Calculated properties

With PBEsol + Boltzmann transport, we obtain for Lu2Ni2In [Cmmm] (with the a axis shorter than b) (remark: the same calculation in r2SCAN missed its lab check) an a-axis phonon-limited resistivity at 295 K of 10.0 μΩ-cm, a ρ$_{ph}$ along the b axis at 295 K of 31.8 μΩ-cm, a phonon-limited electrical resistivity along c at 295 K of 12.6 μΩ-cm and an orientationally averaged phonon-limited resistivity at 295 K of 14.3 μΩ-cm.